r²SCAN run on As2 Ga1 Ti6 (P-62m) finished: average Bader volume of Ti = 12.4 Å^3, average Bader volume of Ga = 22.1 Å^3, average Bader volume of As = 24.3 Å^3
r²SCAN run on Cu1 Pd4 Sb1 (C2/m) finished: average Bader volume of Pd = 15.8 Å^3, average Bader volume of Cu = 11.6 Å^3, average Bader volume of Sb = 16.9 Å^3
r2SCAN+rVV10 run on Hf1 P4 Sr4 (P-43n) finished: average Bader volume of Sr = 20.7 Å^3, average Bader volume of Hf = 14.9 Å^3, average Bader volume of P = 40.3 Å^3
r2SCAN+rVV10 run on Sc2 Se6 Tl3 V1 (C2/m) finished: average Bader volume of Tl = 28.2 Å^3, average Bader volume of Sc = 10.8 Å^3, average Bader volume of V = 11.2 Å^3, average Bader volume of Se = 30.1 Å^3
r²SCAN run on Be2 Cd1 Zr2 (Cmmm) finished: average Bader volume of Zr = 16.6 Å^3, average Bader volume of Be = 9.4 Å^3, average Bader volume of Cd = 26.9 Å^3
r2SCAN+rVV10 run on C10H6ClNO2 (P21/c) finished: average Bader volume of C = 9.8 Å^3, average Bader volume of H = 6.0 Å^3, average Bader volume of O = 16.0 Å^3, average Bader volume of N = 14.2 Å^3, average Bader volume of Cl = 30.6 Å^3
r²SCAN run on H1 In2 Pt6 (Fm-3m) finished: average Bader volume of Pt = 17.3 Å^3, average Bader volume of In = 13.1 Å^3, average Bader volume of H = 2.3 Å^3
r2SCAN+rVV10 run on C30H30ClNO6S (P1) finished: average Bader volume of C = 9.7 Å^3, average Bader volume of H = 6.7 Å^3, average Bader volume of O = 16.4 Å^3, average Bader volume of N = 11.2 Å^3, average Bader volume of S = 5.8 Å^3, average Bader volume of Cl = 30.3 Å^3
r²SCAN run on Ca2Pt3Al4Si (P-4m2) finished: average Bader volume of Ca = 13.5 Å^3, average Bader volume of Pt = 34.7 Å^3, average Bader volume of Al = 7.7 Å^3, average Bader volume of Si = 24.4 Å^3
r²SCAN run on Al1 Co1 Mn1 Rh1 (F-43m) finished: average Bader volume of Mn = 10.4 Å^3, average Bader volume of Co = 14.2 Å^3, average Bader volume of Rh = 21.0 Å^3, average Bader volume of Al = 6.0 Å^3
r2SCAN+rVV10 run on La2Se2S (Ibam) finished: average Bader volume of La = 22.1 Å^3, average Bader volume of Se = 36.6 Å^3, average Bader volume of S = 27.5 Å^3
r2SCAN+rVV10 run on K4Pu3TiSe8 (R-3m) finished: average Bader volume of K = 21.4 Å^3, average Bader volume of Pu = 21.6 Å^3, average Bader volume of Ti = 11.8 Å^3, average Bader volume of Se = 36.9 Å^3
r²SCAN run on Na3 P11 (Pbcn) finished: average Bader volume of Na = 10.6 Å^3, average Bader volume of P = 26.3 Å^3
r²SCAN run on Pt2 S1 Sc6 (P21/c) finished: average Bader volume of Sc = 14.7 Å^3, average Bader volume of Pt = 39.1 Å^3, average Bader volume of S = 23.9 Å^3
r²SCAN run on La4 O12 Ti3 (R-3) finished: average Bader volume of La = 17.3 Å^3, average Bader volume of Ti = 6.8 Å^3, average Bader volume of O = 12.1 Å^3
r²SCAN run on Ce3 Cu3 Sb4 (I-43d) finished: average Bader volume of Ce = 21.3 Å^3, average Bader volume of Cu = 16.0 Å^3, average Bader volume of Sb = 31.0 Å^3
r2SCAN+rVV10 run on C18H13NO2 (P-1) finished: average Bader volume of C = 10.0 Å^3, average Bader volume of H = 6.5 Å^3, average Bader volume of O = 19.1 Å^3, average Bader volume of N = 11.2 Å^3
r²SCAN run on Ge1 K1 O4 Tl1 (P21/m) finished: average Bader volume of K = 21.0 Å^3, average Bader volume of Tl = 16.4 Å^3, average Bader volume of Ge = 8.1 Å^3, average Bader volume of O = 16.8 Å^3
r²SCAN run on La4 N5 Nb1 (I4) finished: average Bader volume of La = 20.3 Å^3, average Bader volume of Nb = 12.0 Å^3, average Bader volume of N = 15.1 Å^3
r²SCAN run on Tc1 Ti1 W1 (Cmcm) finished: average Bader volume of Ti = 9.6 Å^3, average Bader volume of W = 17.0 Å^3, average Bader volume of Tc = 19.1 Å^3
r2SCAN+rVV10 run on Ba2 Sb2 Sr1 (P4/mbm) finished: average Bader volume of Ba = 30.3 Å^3, average Bader volume of Sr = 27.7 Å^3, average Bader volume of Sb = 55.4 Å^3
r2SCAN+rVV10 run on Cl6 In1 K1 Pb1 (P-31c) finished: average Bader volume of K = 21.7 Å^3, average Bader volume of Pb = 24.8 Å^3, average Bader volume of In = 13.6 Å^3, average Bader volume of Cl = 34.7 Å^3
r²SCAN run on NbV4Ru5 (P4/mmm) finished: average Bader volume of Nb = 14.9 Å^3, average Bader volume of V = 9.1 Å^3, average Bader volume of Ru = 17.6 Å^3
r2SCAN+U run on PbNiIn2O6 (R3) finished: average Bader volume of Pb = 14.1 Å^3, average Bader volume of Ni = 9.4 Å^3, average Bader volume of In = 12.0 Å^3, average Bader volume of O = 12.8 Å^3
r²SCAN run on Al9 Pt2 Y3 (Immm) finished: average Bader volume of Y = 16.0 Å^3, average Bader volume of Pt = 36.8 Å^3, average Bader volume of Al = 15.5 Å^3
r2SCAN+rVV10 run on HoTe2O5Cl (P-1) finished: average Bader volume of Ho = 12.6 Å^3, average Bader volume of Te = 17.7 Å^3, average Bader volume of Cl = 28.8 Å^3, average Bader volume of O = 13.7 Å^3
r²SCAN run on Ir4 La3 Sn4 (I-43m) finished: average Bader volume of La = 25.0 Å^3, average Bader volume of Ir = 23.6 Å^3, average Bader volume of Sn = 23.4 Å^3
r²SCAN run on C2 Er1 Mo1 (Pnma) finished: average Bader volume of Er = 13.0 Å^3, average Bader volume of Mo = 12.4 Å^3, average Bader volume of C = 12.7 Å^3
r2SCAN+rVV10 run on Ba3 Bi2 (P-3m1) finished: average Bader volume of Ba = 33.5 Å^3, average Bader volume of Bi = 64.6 Å^3
r²SCAN run on Au3 Mg1 Pd3 (P63/m) finished: average Bader volume of Mg = 5.6 Å^3, average Bader volume of Pd = 17.7 Å^3, average Bader volume of Au = 18.4 Å^3
r2SCAN+U run on CuCo2(AsO4)2 (P-1) finished: average Bader volume of Cu = 11.4 Å^3, average Bader volume of Co = 10.4 Å^3, average Bader volume of As = 7.3 Å^3, average Bader volume of O = 13.7 Å^3
r²SCAN run on Ca4 Nb2 O9 (P21/c) finished: average Bader volume of Ca = 11.6 Å^3, average Bader volume of Nb = 9.0 Å^3, average Bader volume of O = 14.1 Å^3